Computed values

HSE06 hybrid DFT run on O3 Sb1 Tl1 (space group P-31c, trigonal) finished: theoretical minimum direct band gap = 3.20 eV
r2SCAN meta-GGA run on Ge1 Ir1 Li4 (space group Immm, orthorhombic) finished: bulk resistivity at room temperature = 15.2 μΩ cm
r2SCAN+rVV10 run on In2 Mg2 Pd1 (space group P4/mmm, tetragonal) finished: fraction of incident solar radiation absorbed by a flat surface = 16 %, LSPR quality factor −ε′/ε″ (λ = 633 nm) = 1.90, R(633 nm) = 85 %, daylight transmittance at a film thickness of 10 nm = 20 %, ΔR between polarizations at 633 nm = 2 points, median-to-maximum ratio of the plasma frequencies along the three principal axes = 1
r2SCAN meta-GGA run on Ba2 O2 Sr1 (space group P-3m1, trigonal) finished: ΔE_f = -2.15 eV per atom
DFT (PBEsol) run on Mg2In (space group P-62m) finished: electrical resistivity due to phonon scattering at 300 K along the least resistive direction = 9.99 μΩ cm, electrical resistivity anisotropy ratio (max/min) = 1.39, phonon-limited electrical resistivity at 77 K from the Ziman formula = 2.43 μΩ cm, phonon-limited (1/ρ)(dρ/dT) at T = 300 K = 0.35 % per K, Drude relaxation time at 300 K = 10.0 fs, ħω_p (PBEsol) = 6.30 eV
r2SCAN, for the best-conducting or the mean polarisation run on Rh2 Y1 (space group Fd-3m, cubic) finished: lowest plasmon energy ħω_p (highest-conductivity or averaged polarization) = 9.80 eV
r2SCAN meta-GGA run on ordered Sr0.5Ca0.5TeO3 (space group P21/m, monoclinic) finished: electron band mass = 1.37 m_e
r2SCAN meta-GGA run on DyGaO3 (space group P63cm) finished: maximum electromechanical coupling coefficient k_t² = 0.0 %, largest d_33 over all crystal orientations = 0.6 pC/N, maximum longitudinal piezoelectric stress coefficient = 0.11 C m⁻², highest e31,f of a substrate-clamped film = 0.07 C m⁻², maximum piezoelectric voltage constant g_33 = 5.8 mV m/N, maximum piezoelectric energy-harvesting FOM (e31,f)²/(ε_0ε_r) = 0.0 GPa
r2SCAN meta-GGA run on Ir1 O4 Rh1 (space group P2/c, monoclinic) finished: magnetization M = 0.00 μB per atom
r2SCAN, for the best-conducting or the mean polarisation run on Ca1 P3 Pd3 Sr2 (space group P-62m, hexagonal) finished: lowest plasmon energy ħω_p (highest-conductivity or averaged polarization) = 3.56 eV
r2SCAN meta-GGA run on CuTh5PO9 (space group P-3m1) finished: crystallographic density D_x = 9.56 g/cm³, energy above the convex hull of competing phases = 27 meV/atom, cohesive energy E_c = 7.57 eV per atom
r2SCAN meta-GGA run on ScAlC (space group Cmcm) finished: magnetization M = 0.00 μB per atom
phonons alone in PBEsol, at 300 K run on Ni2 Si2 Sr1 (space group I4/mmm, tetragonal) finished: electron mean free path at 300 K = 4.8 nm
PBEsol with the coupling to phonons run on Au2 In1 Pa1 (space group Fm-3m, cubic) finished: electronic specific heat coefficient γ = 6.10 mJ/(mol K²)
r2SCAN, from the Fermi surface run on Fe1 H2 Sc2 (space group I4/mmm, tetragonal) finished: direction-averaged plasma frequency = 3.46 eV
rev-vdW-DF2 run on rubidium triiodide (space group Fmmm, orthorhombic) finished: magnetization M = 0.00 μB per atom
r2SCAN meta-GGA run on Ca3 N1 Ni1 (space group Pm-3m, cubic) finished: magnetization M = 0.00 μB per atom
r2SCAN+rVV10 run on phospham (space group R3, rhombohedral) finished: crystallographic density D_x = 2.46 g/cm³, energy above the convex hull of competing phases = 25 meV/atom, cohesive energy E_c = 4.36 eV per atom
HSE06+D3 run on NaMg2InCl6 (space group P21/m) finished: theoretical minimum direct band gap = 4.38 eV, crystallographic density D_x = 2.98 g/cm³, energy above the convex hull of competing phases = 40 meV/atom
r2SCAN+rVV10 run on Pb2ZnWO6 (space group I4mm) finished: ΔE_f = -1.84 eV per atom
r2SCAN+rVV10 run on C1 N1 Sc1 Ta1 (space group P4/nmm, tetragonal), wavelength: 633, thickness: 10 finished: chroma C* = 9, fraction of incident solar radiation absorbed by a flat surface = 44 %, visible light transmittance of a 10 nm thick film = 49 %, photon-energy span of the hyperbolic band = 0.91 eV
HSE06 hybrid DFT run on Au2 Mg1 O4 (space group C2/c, monoclinic) finished: theoretical minimum direct band gap = 2.83 eV
r2SCAN meta-GGA run on B2 Ba3 O12 Ti3 (space group P31m, trigonal) finished: ΔE_f = -3.22 eV per atom
r2SCAN meta-GGA run on Al2GeSiS2 (space group P21/m) finished: electron band mass = 0.69 m_e
r2SCAN meta-GGA run on Br1 Ge1 I1 (space group Pnma, orthorhombic) finished: ε_∞ = 6.80
r2SCAN meta-GGA run on Al1 Re5 Ru1 Si3 (space group P4mm, tetragonal) finished: V/N = 13.3 Å³ per atom
an optimally tuned hybrid (PBE-based) run on Rb2PbSnBr6 (space group Fm-3m) finished: optimally tuned α_SR = 48.4 %, ⟨r²⟩ − ⟨r⟩² of the Wannier function used for tuning = 1.81 Å²
r2SCAN+rVV10 run on BaSn3I8 (space group R-3m) finished: V/N = 43.1 Å³ per atom
r2SCAN meta-GGA run on LaSnH (space group Cmcm) finished: crystallographic density D_x = 6.71 g/cm³, D(E_F) = 0.22 per eV per atom
r2SCAN meta-GGA run on NdRh3P (space group P4mm) finished: average screening-induced shift of the rhodium 3d5/2 level = 0.33 eV
HSE06, on the structure from r2SCAN+rVV10, of the electrons alone, at long wavelengths run on As2 Be1 (space group I4122, tetragonal) finished: birefringence at the HSE06 level = 0.236, index of refraction calculated with HSE06 = 3.832
r2SCAN, from the Fermi surface run on Si4 Th2 Zr3 (space group P21/c, monoclinic) finished: direction-averaged plasma frequency = 2.17 eV